Computed values

Q: What does PET-OMAD-S (machine-learned potential) give for Zn₄CdS₄Se [R3m]?
A: The K_0 is 68 GPa.

Q: What does optB88-vdW give for a Ni₂Fe(001) slab [P2/m] (12.1 Å film)?
A: The work function φ is 4.87 eV.

Q: What does GGA-PBE give for a ZnHgCdS₃(010) slab [Cm] (4.1 Å film)?
A: The conduction band minimum below the vacuum level is 4.00 eV.

Task: estimate the GGA-PBEsol result for a Mo₅Ti₂(100) slab [C2/m] (9.8 Å film).
Answer: surface energy σ 2.85 J m⁻²

Task: estimate the LDA result for VTa₅C₆ [C2/m].
Answer: volume per atom 10.5 Å³/atom

Task: estimate the PET-OMat-S (machine-learned potential) result for a neutral W vacancy in TaWS4 [P-6m2] (24-atom cell, from the pure elements) (remark: doubtful: it includes the strain energy of another functional's geometry).
Answer: E_f 6.06 eV

Experimentally, Fe (Fm-3m) has an ordered moment of 0.7 μB (γ (fcc), for Fe, approximate, metastable γ-Fe at low temperature).
Task: estimate the revPBE result for fcc iron (remark: not the ground state).
Answer: DOS at E_F 1.413 states/eV per atom, Fermi velocity averaged over the Fermi surface 3.826 10⁵ m/s, spin polarization near the Fermi level 21.96 % and maximum site-projected spin moment 1.135 μB

Task: estimate the RPBE result for a 2D slab of CuCa₂O₂Br₂ [I4/mmm] (2 layers).
Answer: D(E) averaged from about 0.2 eV below to about 0.2 eV above E_F 0.122 states/eV per atom